First-principles data

Calculations on TaTi in P3m1, #156 (at 3 gigapascals) with GGA-PBEsol yield a volumetric strain of -1.809 %. With GGA-PBEsol, we obtain for AgNaB2Se4 in I422, #97 (at 2 gigapascals) a volumetric strain of -3.691 %. Calculations on Hf2CSi in R-3m (at 4 GPa) with GGA-PBE yield a volumetric strain of -2.353 %. Calculations on Ga4SeS3 in P3m1, #156 (at 4 gigapascals) with PBE+D3(BJ) yield a volumetric strain of -8.418 %. Calculations on Y2MgO4 in I4/mmm, #139 (at 4 gigapascals) with r²SCAN yield a volumetric strain of -2.286 %. Calculations on α-lanthanum dicarbide (at 6 gigapascals) with GGA-PBE yield a volumetric strain of -5.751 %. Calculations on hexagonal chromium disilicide (at 3 gigapascals) with r²SCAN yield a volumetric strain of -1.319 %. Calculations on SrAl2SnO6 in I-42m (at 2 GPa) with r²SCAN yield a volumetric strain of -1.091 %. With GGA-PBEsol, we obtain for CoIrGe in P6_3/mmc, #194 (at 12 gigapascals) a volumetric strain of -4.058 %. Calculations on TaNb4VN6 in P4/mmm (at 5 GPa) with GGA-PBEsol yield a volumetric strain of -1.454 %. Calculations on InGeSbTe4 in I-4m2 (at 4 GPa) with GGA-PBEsol yield a volumetric strain of -7.135 %. Calculations on Na2Pb2Cl3I3 in P-4m2 (at 0.5 GPa) with GGA-PBE yield a volumetric strain of -2.841 %. With DFT-LDA, we obtain for TaTiN2 in P-6m2, #187 (at 2 gigapascals) a volumetric strain of -0.577 %. With GGA-PBE, we obtain for VPbO2S in P4/mmm, #123 (at 3 gigapascals) a volumetric strain of -2.570 %. Calculations on PbSi4C7 in P-6, #174 (at 3 gigapascals) with PBE+D3(BJ) yield a volumetric strain of -5.787 %. With GGA-PBE, we obtain for rhombohedral BTO (at 10 gigapascals) a volumetric strain of -7.725 %. With rev-vdW-DF2, we obtain for GaBNP in P3m1, #156 (at 0.5 gigapascals) a volumetric strain of -1.236 %. Calculations on GaInZn3O6 in R3m, #160 (at 5 gigapascals) with GGA-PBE yield a volumetric strain of -3.153 %. With GGA-PBEsol, we obtain for SrSc2NbO6 in R32 (at 4.5 GPa) a volumetric strain of -3.415 %. Calculations on Ge3C in P3m1, #156 (at 12 gigapascals) with DFT-LDA yield a volumetric strain of -9.552 %. Calculations on Co6MoW in P-6m2, #187 (at 10 gigapascals) with GGA-PBE yield a volumetric strain of -3.375 %. Calculations on HfSi5C5Sn in P3m1, #156 (at 5 gigapascals) with GGA-PBEsol yield a volumetric strain of -2.829 %. Calculations on LuYAl2O6 in P4/mmm (at 4.5 GPa) with GGA-PBEsol yield a volumetric strain of -1.965 %. Calculations on Hf3Ta2Se8Te2 in P3m1 (at 0.5 GPa) with r2SCAN+D3(BJ) yield a volumetric strain of -1.534 %. With GGA-PBEsol, we obtain for Ni2PtFe9 in P4/mmm, #123 (at 10 gigapascals) a volumetric strain of -9.376 %. Calculations on yttrium niobate in P-4m2, #115 (at 10 gigapascals) with r²SCAN yield a volumetric strain of -4.817 %. With GGA-PBE, we obtain for ScHf5 in P-62m (at 3 GPa) a volumetric strain of -2.865 %. With GGA-PBE, we obtain for ZrYS2 in R-3m, #166 (at 3 gigapascals) a volumetric strain of -2.514 %. With rVV10, we obtain for MoReTe4 in P-6m2 (at 2 GPa) a volumetric strain of -4.645 %. With GGA-PBE, we obtain for AlInSe3 in R-3c, #167 (at 2 gigapascals) a volumetric strain of -3.309 %. Calculations on WSn2SiO8 in R3m, #160 (at 1 gigapascals) with r²SCAN yield a volumetric strain of -1.467 %. With rev-vdW-DF2, we obtain for GeBi4Te7 in P-3m1 (at 2 GPa) a volumetric strain of -4.725 %.